{"formula": "KCuCO3", "sg": "Ibca", "xc": "r²SCAN", "shear modulus [GPa]": 19, "Young's modulus [GPa]": 48}
{"formula": "monoclinic CsAg2CdAlS4", "sg": "No. 13", "xc": "r²SCAN+rVV10", "volume [Å³ per atom]": 29.6}
{"formula": "VW", "sg": "Pm-3m", "case": "(110) surface", "xc": "GGA-PBEsol", "surface energy [J/m²]": 3.21}
{"formula": "hexagonal Ta2NbC2Sb", "sg": "No. 194", "xc": "r²SCAN", "energy of formation [eV per atom]": -0.36}
{"formula": "orthorhombic Mg2Ta2Mo3N8(134)", "sg": "No. 63", "xc": "r²SCAN", "surface energy [J/m²]": 2.46}
{"formula": "orthorhombic InZr3N5", "sg": "No. 63", "case": "neutral N vacancy (VN)", "xc": "r²SCAN", "change of the net moment by a vacancy [μB]": 0.00}
{"formula": "orthorhombic Hg2CdSe2S", "sg": "No. 36", "xc": "r²SCAN+rVV10", "shear modulus [GPa]": 13, "Young's modulus [GPa]": 37}
{"formula": "orthorhombic RaHfN2", "sg": "No. 64", "xc": "r²SCAN+rVV10", "calculated band gap [eV]": 1.19}